Simulation summary

We ran PBEsol on tetragonal CaCdBi (I4/mmm, no. 139) and found that its density of states N(E) averaged over approximately E_F ± 0.2 eV is 0.252 states/eV per atom, its isotropic shear modulus μ (Hill approximation) is 15.35 GPa, its modulus of elasticity (Hill average) is 41.14 GPa, its elastic tensor component C11 is 74.87 GPa, its elastic tensor component C12 is 41.48 GPa and its elastic tensor component C13 is 19.08 GPa.